Simulation summary

gas-phase oxygen atom transfer reaction MoI4 + N2O → MoOI4 + N2 by PW6B95-D3(BJ)//ωB97X-D3(BJ) (remark: the same calculation in ωB97M-V missed its lab check on activation energies; spin-contaminated) → 298 K activation enthalpy for the singlet channel measured from the separated-reactant asymptote 134.8 kJ/mol
amorphous InGaZnO4 of low density (5.24 g/cm³), O atom (bonded to 2 In and 1 Ga; 3.75 Å from the defect) at interstitial H (charge -1; as a hydroxyl; nearest metals Ga at 2.5 Å, In at 2.8 Å, Zn at 3.1 Å, Ga at 3.2 Å and Zn at 5.4 Å) by LAK on r2SCAN geometries (remark: such values missed their lab check; a learned potential made the glass; it may ionize in a larger cell; metals trap two of the electrons, and in HSE06 such forms are almost never as stable as charge +1; includes a lasting rearrangement of the glass) → ¹⁷O quadrupole coupling constant (C_Q) 4.03 MHz
clean molybdenum (110) surface, Mo(CO)6 adsorbed on a full inhibitor layer of butanoic acid (bound by nPrCOOH → C4H7O* + O* + ½ H2; 3.9 per nm²), less one molecule per cell,, 1.54 nm² surface unit cell by transition-state theory on rev-vdW-DF2//r2SCAN+rVV10 (remark: not checked against measurements; it binds more strongly between the inhibitors; rates may be too high at low temperature; with estimated vibrations) → log10 of the first-order rate constant for molecular desorption in s⁻¹ at 150 °C 12.8
monoclinic HfO2 (space group P2_1/c), N incorporated on the O sublattice, charge 0, spin 1/2, on the O site with 3 Hf at a mean 2.08 Å, about C1 symmetry, nucleus: N with 3 Hf at 2.10 to 2.18 Å, part of the defect and with the most spin by DD-PBE0 on HSE06 geometries (remark: this charge is never the stable one) → isotropic hyperfine parameter A_iso of ¹⁴N 15.6 MHz, dipolar hyperfine coupling T of ¹⁴N (A∥ = A_iso + 2T) 36.1 MHz, ¹⁴N NQCC 6.65 MHz, atomic spin population (Voronoi partitioning) 0.840 electrons
interstitial N at the coincidence interface of C54 TiSi2(001) with Si-terminated 3C-SiC(111), one solute atom per 0.59 nm², matched at 3:7 surface cells, rotated by 10.7°, SiC strained by 1.6% and 1%, with a the shortest axis and c the longest by RPBE (remark: not checked against measurements; an idealized interface, with no sites tried inside the SiC) → ΔE_seg for the preferred segregation site, vs an interstitial site in bulk TiSi2 (<0 = bound) -2.37 eV
α-cristobalite SiO2(101) with 4.9 single silanols per nm², reaction O-SiH2I* + H → O-SiH2* + HI (ligand's removal by a hydrogen atom; following O-H* + SiH2I2 → O-SiH2I* + HI; the grafted Si is bonded to one O of the surface), 1.63 nm² cell by r2SCAN+rVV10 → zero-point vibrational energy (ZPVE) correction to the energy of reaction, from separated reactants to separated products 0.07 eV
interstitial O at the asymmetric 52.2° grain boundary (3 -4 0)/(2 -11 10) (Σ75) in fcc Cu, site ranked 69 of 96 from the most stable by a learned potential, 1.04 solute atoms per nm² by PBEsol + Landauer transport (remark: the same calculation in r2SCAN missed its lab check on pure metals' clean boundaries; it moved off that site as it relaxed) → impurity-induced excess boundary resistance (resistance × area) 0.14 fΩ m², AR 0.335 fΩ m², average reflection probability R 28.1 %, Landauer conductance per unit area 0.8401 ×10¹⁵ S/m²
a-Al2O3 (7.2 OH/nm²), MoO2Cl2 adsorbed on a full inhibitor layer of methanesulfonic acid (bound by MeSO3H + OH* → CH3SO3* + H2O; 3.6 per nm²), 1.11 nm² surface unit cell by transition-state theory on rev-vdW-DF2//r2SCAN+rVV10 (remark: not checked against measurements; one patch of a glass that a learned potential made; the slab has a lower form; with estimated vibrations) → log10 of the first-order rate constant for molecular desorption in s⁻¹ at 250 °C 12.0
Zr on pristine free-standing 1L h-BN (single atom) by rev-vdW-DF2 on r2SCAN+rVV10 geometries (remark: not checked against measurements; assumes that the spin changes freely) → barrier to cross the sheet from its landing position 4.91 eV
cyclo[C(CH2CH3)(SiI)CHCHCHCH]* -> cyclo[C(CH2CH3)(Si)CHCHCHCH]* + I* on Si-terminated CoSi2(111) by harmonic transition-state theory on RPBE//rev-vdW-DF2 (remark: the saddle has no imaginary mode on a rigid slab; an earlier saddle may be higher) → 200 °C forward rate constant, log10(k/s⁻¹) 12.2, 300 °C forward rate constant, log10(k/s⁻¹) 12.6, 400 °C forward rate constant, log10(k/s⁻¹) 12.8, log10 of the site-normalized backward rate constant in s⁻¹ at unit coverages, 300 °C 3.0
gaseous SiMe3(nBu), name: butyltrimethylsilane by r2SCAN-D4//ωB97X-D3(BJ) (remark: not checked against measurements) → first vertical ionization energy 9.20 eV, adiabatic ionisation potential (AIP) 8.39 eV
Rh(cyclo[CCHCHCHCH])(CH2CHCHCH2) adsorbed on Rh(211) by optB88-vdW//rev-vdW-DF2 (remark: the same calculation in rev-vdW-DF2 missed its lab check) → formation energy referenced to solid Rh and gas-phase CH4 and H2 6.76 eV